First-principles data

Task: estimate the r²SCAN result for the Sc-Zr-Zn compound ScZrZn6 (Amm2).
Answer: N(EF) 0.35 per eV per atom

Task: estimate the r²SCAN result for Y3Pt4Ge6 (P21/m).
Answer: N(EF) 0.34 per eV per atom

Q: What does r²SCAN give for the scandium phosphide Sc6P5 (C2/m)?
A: The N(EF) is 0.25 per eV per atom.

Q: What does r²SCAN+U give for Cs5Ce2F12 (C2/m)?
A: The N(EF) is 0.54 per eV per atom.

Q: What does r²SCAN give for Ni8Ge2As (Immm)?
A: The N(EF) is 0.50 per eV per atom.

Q: What does r²SCAN give for AgAu2Sn8 (C2/m)?
A: The N(EF) is 0.42 per eV per atom.

Task: estimate the r²SCAN result for the Ni-Au-Zn compound Ni2Au8Zn (C2/m).
Answer: N(EF) 0.45 per eV per atom

Task: estimate the r²SCAN+rVV10 result for the yttrium palladium telluride Y6PdTe2 (Pnma).
Answer: N(EF) 0.64 per eV per atom

Q: What does r²SCAN give for the Y-Au-Zn-Ga compound Y2Au4ZnGa3 (P-4m2)?
A: The N(EF) is 0.45 per eV per atom.

Task: estimate the r²SCAN result for the Ba-Ca-Pt compound Ba3CaPt (P4_1).
Answer: N(EF) 0.77 per eV per atom

Q: What does r²SCAN give for the Cr-Fe-Ir compound CrFe4Ir (F-43m)?
A: The N(EF) is 0.48 per eV per atom.

Task: estimate the r²SCAN result for TbOsB4 (Pbam).
Answer: N(EF) 0.13 per eV per atom